Computed values

isolated Rh atom on Ru(0001) precovered with 1 ML of fcc-site H / r²SCAN+rVV10 / shortest adatom–H bond length at the global-minimum site: 1.75 Å / perpendicular height over the clean surface's highest atom, in the most favorable site: 1.12 Å / Bader charge at the most stable site: 0.05 e / abs(m$_{s}$) of the adatom from Hirshfeld partitioning, lowest-energy adsorption site: 0.00 Bohr magnetons
isolated Ta atom on TiN(111) precovered with 1 ML of NH at the next-layer N positions / r²SCAN+rVV10 (remark: the adatom is metastable, as it's lower once it enters or rearranges the surface; it has partly or wholly broken a bond of the surface; an idealized termination) / shortest adatom–H bond length at the global-minimum site: 1.83 Å / perpendicular height over the clean surface's highest atom, in the most favorable site: 0.11 Å / Bader charge at the most stable site: 2.21 e / abs(m$_{s}$) of the adatom from Hirshfeld partitioning, lowest-energy adsorption site: 0.00 Bohr magnetons
adsorbed Zn monomer on fully H-capped Si(111) (one H per topmost Si) / r²SCAN+rVV10 / nearest H neighbor distance in the transition-state geometry of the most favorable hop: 2.88 Å / adatom height at the transition state of the easiest hop, relative to the clean surface's outermost atom: 2.24 Å / Bader charge at the transition state of the lowest-barrier hop: 0.02 e / Hirshfeld spin moment (absolute value) of the diffusing adatom at the top of the lowest hopping barrier: 0.00 Bohr magnetons
a single Ir adatom on 4H-SiC(0001), with one H on each top Si atom / r²SCAN+rVV10 / nearest H neighbor distance in the transition-state geometry of the most favorable hop: 1.59 Å / adatom height at the transition state of the easiest hop, relative to the clean surface's outermost atom: 0.52 Å / Bader charge at the transition state of the lowest-barrier hop: -0.49 e / Hirshfeld spin moment (absolute value) of the diffusing adatom at the top of the lowest hopping barrier: 0.88 Bohr magnetons